| formula | system | theory | remark | result |
|---|---|---|---|---|
| diamond (C) | complex of the C self-interstitial and the H interstitial, charge -1, Cs symmetry, local vibrational mode: the 6th highest of 7 found about its light atoms, an asymmetric C-C-C stretch | r²SCAN | - | ν$_{harm}$ 1482 cm⁻¹; harmonic frequency with ¹³C substituted for ¹²C at the defect C atom 1453 cm⁻¹ |
| bare α-quartz SiO2(0001), closed by siloxane bridges | band of the antisymmetric Hf-N stretch of N bonded to two C and Hf (mixed with the rock of CH3 bonded to C; skeletal bend at N bonded to two C and Hf; 2 modes per cell) at the reacting site after the step Hf(NEtMe)4 → Hf(NEtMe)3* + NEtMe*, simulation cell of 1.4 nm² | r2SCAN+rVV10 | such values missed their lab check in r2SCAN+rVV10; the product may have lower forms | harmonic vibrational frequency (intensity-weighted average) 564 cm⁻¹; vibrational wavenumber in the harmonic approximation with hydrogen exchanged for deuterium 489 cm⁻¹ |